We ran r2SCAN+U+rVV10, at 0 K, by one route on brownmillerite Sr$_{2}$Fe$_{2}$O$_{5}$ (space group No. 46) and found that its P$_{s}$ is 32.8 μC cm⁻².